DFT (r2SCAN) predicts that B$_{2}$CoN$_{2}$NiY$_{2}$ [No. 115] has a ρ$_{ab}$ (phonon-limited, 300 K) of 29.76 μΩ cm, a phonon-limited resistivity along the c axis at 300 K of 24.58 μΩ cm, an electron-phonon coupling parameter of 0.562 and an electron MFP at 300 K of 6.339 nm. DFT (LDA) predicts that Br$_{6}$KNaTe [No. 149] (-0.5% strain applied along the [11$\bar{2}$0] axis) has an elastic strain energy of 0.024 meV per atom and a uniaxial stress (+ tensile, − compressive) of -0.027 GPa. DFT-PBEsol predicts that LiBaAs [P4/nmm] has a bulk modulus of 37 GPa. DD-r²SCANH predicts that C$_{6}$K$_{2}$N$_{6}$OsZn [No. 225] has a threshold energy for strong absorption (10 per micrometer) of 6.923 eV, a reflectance R at λ = 589 nm of 6.559 %, a n at 589 nm of 1.688, an extinction coefficient k at 589 nm of 0.000, a n at 193 nm of 2.180 and an extinction coefficient k at 193 nm of 0.000. DFT-PBEsol gives ordered Cs$_{0.5}$Rb$_{0.5}$H$_{2}$N [No. 6] (+3% (001) biaxial strain) a softest optical mode frequency at q = 0 (negative if unstable) of 38.86 1/cm, a mean clamped-ion dielectric constant of 2.885 and a directionally averaged long-wavelength refractive index of 1.698. SG4 predicts that ordered Hf$_{0.5}$Zr$_{1.5}$Ge$_{0.5}$Si$_{0.5}$ [No. 5] has a mean atomic volume of 19.0 Å^3/atom. DFT (r2SCAN) gives Ba$_{2}$O$_{6}$RuZn [No. 225] (-2% strain applied along the [111] axis) (remark: not the ground state) a magnetic moment per atom of 0.20 μB per atom. PET-OMat-S (machine-learned potential) gives AlGaS$_{3}$ [No. 9] a bulk modulus of 30 GPa. MS-B86bl gives monoclinic Au3Rb2KCs3Br3 [#8] (remark: doubtful) a hole conductivity effective mass (directional harmonic mean) of 4.800 m_0. DFT (r2SCAN) gives Se$_{5}$Sn$_{4}$Sr [No. 71] (-2% strain applied along the [010] axis) a mean atomic volume of 27.7 Å^3/atom. DFT (r2SCAN) predicts that Ni$_{5}$Ta [No. 216] (+2.4% [111] uniaxial strain, lateral dimensions fixed) has a softest optical mode frequency at q = 0 (negative if unstable) of 98.33 1/cm. SevenNet-l3i5+D3(BJ) (machine-learned potential) predicts that CsLiRbSb [No. 11] (remark: doubtful: it relaxed to a cell whose proportions differ from the given one's by over 8%) has a mean atomic volume of 39.5 Å^3/atom. hybrid DFT (HSE06) gives PPbTa [No. 129] an electronic DOS in a window of about ±0.2 eV centered on the Fermi energy of 0.289 states/eV per atom. hybrid DFT (HSE06) gives AgAuCa$_{2}$Se$_{2}$Te$_{4}$Y$_{2}$ [No. 38] a conduction-band effective mass of 0.74 m_0. PET-OMat-S (machine-learned potential) gives In$_{3}$S$_{2}$Se$_{2}$ [No. 12] a ΔH$_{f}$ of -0.50 eV per atom. AK13 predicts that CdCl$_{6}$Rb$_{2}$Sr [No. 225] has a computed bandgap energy of 5.84 eV.